Calculated properties

AMSET (r²SCAN's bands fitted to HSE06's, with spin-orbit coupling) predicts that alpha-Si$_3$N$_4$ (space group P31c) (temperature: 300, bands: hse06, carriers: electrons, doping: 19) has a fraction of electron scattering due to polar phonons in the pure crystal at 300 K of 82 %, an intrinsic electron–polar-phonon scattering rate at 300 K of 8.7 per ps, an electrical conductivity at an electron concentration of 10¹⁹ cm⁻³ and 300 K (AMSET) of 86 S/cm and an AMSET thermopower at n = 10¹⁹ cm⁻³ and T = 300 K of -312 μV/K.

AMSET (r²SCAN's bands fitted to HSE06's, without spin-orbit coupling) predicts that LiZn4GaO6 (space group C222) (temperature: 300, bands: hse06, carriers: electrons, doping: 19) has a fraction of electron scattering due to polar phonons in the pure crystal at 300 K of 71 %, an intrinsic electron–polar-phonon scattering rate at 300 K of 22.1 per ps, an AMSET thermopower at n = 10¹⁹ cm⁻³ and T = 300 K of -138 μV/K and an n-type power factor anisotropy at 300 K (AMSET, best-axis peak over worst-axis value at the same doping) of 1.

AMSET (r²SCAN's bands fitted to HSE06's, with spin-orbit coupling) gives orthorhombic Ba$_3$MgGeN$_4$ (space group Pnna) a fraction of electron scattering due to polar phonons in the pure crystal at 300 K of 100 %.

AMSET without the carriers' screening of phonons (r²SCAN's bands fitted to HSE06's, with spin-orbit coupling) predicts that Cu3TaTe4 (space group P-43m) (temperature: 300, bands: hse06, carriers: electrons, doping: 19) has a fraction of electron scattering due to polar phonons in the pure crystal at 300 K of 74 %, an intrinsic electron–polar-phonon scattering rate at 300 K of 12.9 per ps and an AMSET thermopower at n = 10¹⁹ cm⁻³ and T = 300 K of -463 μV/K.

AMSET (r²SCAN's bands fitted to HSE06's, without spin-orbit coupling) predicts that rock-salt ZnO (space group Fm-3m) (temperature: 300, bands: hse06, carriers: electrons, doping: 19) has a fraction of electron scattering due to polar phonons in the pure crystal at 300 K of 97 %, an intrinsic electron–polar-phonon scattering rate at 300 K of 25.4 per ps, an AMSET thermopower at n = 10¹⁹ cm⁻³ and T = 300 K of -92 μV/K and an n-type power factor anisotropy at 300 K (AMSET, best-axis peak over worst-axis value at the same doping) of 1.